Formula & Space group & System & Theory & Remark & Result \\
\hline
Cr$_{2}$Cs$_{6}$O$_{7}$ & P2$_{1}$/c & - & r2SCAN+U & - & V$_{zz}$(Cr) -0.42 ×10²¹ V/m²; EFG asymmetry (Cr) 0.43; magnitude of C$_{Q}$(Cr) 1.54 MHz; highest ν$_{NQR}$(Cr) 0.791 MHz \\
CuKPO$_{4}$ & Cmce & - & r2SCAN+U & - & ⟨μ$_{spin}$(Cu)⟩ including induced moments 1 μ_B \\
NaLaCr2O8 & I-4m2 & - & r2SCAN shifted to the HSE06 gap & - & refractive index at 589 nm (E ⊥ c) 2.08; index of refraction along c at a wavelength of 589 nm 2.22 \\
AlIrCoTa & F-43m & - & DFT (r2SCAN) & - & avg. Bader charge (Ta) 1.39 e; avg. Bader charge (Co) -0.43 e; avg. Bader charge (Ir) -2.90 e; avg. Bader charge (Al) 1.93 e \\
C6H15NO2 & P-1 & - & r2SCAN+rVV10 & - & bulk modulus 11.1 GPa \\
ZrInF$_{5}$ & C2/c & - & r2SCAN shifted to the HSE06 gap & - & refractive index at 589 nm for light polarized along b 1.68; index of refraction at 589 nm for light polarized 3° from the c-axis 1.69; RI at 589 nm (almost normal to the bc plane) 1.71 \\
AlCoKCl$_{6}$ & C2 & - & r2SCAN+U+rVV10 & - & magnitude of C$_{Q}$(Co) 87.3 MHz; highest ν$_{NQR}$(Co) 18.7 MHz; V$_{zz}$(Al) 0.035 ×10²¹ V/m²; EFG asymmetry (Al) 0.74; magnitude of C$_{Q}$(Al) 0.125 MHz; highest ν$_{NQR}$(Al) 0.035 MHz \\
Ta$_{2}$Sr$_{4}$O$_{9}$ & P-3c1 & - & DFT (r2SCAN) & - & modulus of elasticity in shear 42.2 GPa; Young's modulus 112 GPa; Poisson coefficient 0.33; theoretical density 6.21 g/cm^3; bulk modulus 103 GPa; Ranganathan–Ostoja-Starzewski anisotropy index 0.69 \\
Au$_{5}$Y$_{6}$ & Immm & - & DFT (r2SCAN) & - & avg. Bader charge (Y) 1.66 e; avg. Bader charge (Au) -2.00 e \\
Fe$_{4}$Ta$_{4}$Si$_{7}$ & I4/mmm & - & DFT (r2SCAN) & - & elastic constant C$_{11}$ 385 GPa; elastic constant C$_{12}$ 118 GPa; elastic constant C$_{13}$ 107 GPa; elastic constant C$_{33}$ 442 GPa; elastic constant C$_{44}$ 118 GPa; elastic constant C$_{66}$ 132 GPa \\
Er(HSO₄)₃ & P2₁/c & - & DFT (r2SCAN) & - & effective mass of electrons 2.10 m₀ \\
NaLaCdCl6 & P-31c & - & r2SCAN+rVV10 & - & average atomic basin volume of sodium from Bader analysis 9.5 Å³; average atomic basin volume of lanthanum from Bader analysis 20.8 Å³; average atomic basin volume of cadmium from Bader analysis 15.7 Å³; average atomic basin volume of chlorine from Bader analysis 33.3 Å³ \\
MoRu & C2/m & - & DFT (r2SCAN) & - & magnitude of C$_{Q}$(Ru) 24.4 MHz; highest ν$_{NQR}$(Ru) 6.57 MHz \\
CuPd$_{9}$Ni$_{2}$ & P4/mmm & - & DFT (r2SCAN) & - & magnetic polarization J 0.32 T; Fermi-level spin polarization -42 % \\
NiRh & C2 & - & DFT (r2SCAN) & - & Drude plasma frequency 4.53 eV; rms electron group velocity at E$_{F}$ 3.07 ×10⁵ m/s; product of electrical resistivity ρ and carrier mean free path λ 8.42 ×10⁻¹⁶ Ω m²; minimum unscreened plasma frequency 3.97 eV; maximum plasma frequency 5.36 eV; product of bulk resistivity and mean free path (ρ$_{0λ}$) along the optimal axis 6.17 ×10⁻¹⁶ Ω m² \\
Sc2OsZn & P4/mmm & - & DFT (r2SCAN) & - & reflectance at 450 nm 46 %; reflectance at 550 nm 48 %; reflectance at 633 nm 48 %; reflectance at 650 nm 48 % \\
Ca3RuN3 & P63/m & 99Ru Mössbauer spectrum & DFT (r2SCAN) & - & Ru isomer shift δ (vs. Ru metal) 0.34 mm/s; quadrupolar coupling constant at the Ru nucleus 0.31 mm/s; V$_{zz}$(Ru) 3.97 ×10²¹ V/m²; EFG asymmetry (Ru) 0.40 \\
AgPd$_{2}$NiSc$_{4}$ & R-3m & - & DFT (r2SCAN) & - & enthalpy of formation -0.62 eV per atom \\
AlGa$_{6}$Sc & P4/mmm & - & DFT (r2SCAN) & - & 400–700 nm absorption cross section per volume of a sphere in water in the small-particle limit 5.7 μm²/μm³; 700–1350 nm absorption cross section per volume of a sphere in water in the small-particle limit 1.6 μm²/μm³ \\
GaCo$_{2}$Mg$_{2}$ & P4/mbm & - & DFT (r2SCAN) & metallic, and in good metals electrons carry most of the heat & Pugh's ductility index (B/G) 1.96; longitudinal sound velocity 5.51 km/s; transverse elastic wave velocity v$_{t}$ 3.04 km/s; average sound velocity 3.38 km/s; Debye temperature (Θ$_{D}$) 407 K; glass limit of κ$_{lat}$ 1.1 W m-1 K-1 \\
PtBa$_{3}$As & P2$_{1}$/c & - & r2SCAN+rVV10 & - & N(E$_{F}$) 0.43 per eV per atom \\
GaFe$_{2}$Ca & Pmma & - & DFT (r2SCAN) & - & theoretical density 5.12 g/cm^3 \\
RhFeCa$_{2}$O$_{6}$ & P-1 & - & hybrid DFT (HSE06) & - & calculated band gap 0.77 eV \\
PdSc & Pnma & - & DFT (r2SCAN) & - & magnitude of C$_{Q}$(Pd) 127 MHz; highest ν$_{NQR}$(Pd) 36.8 MHz \\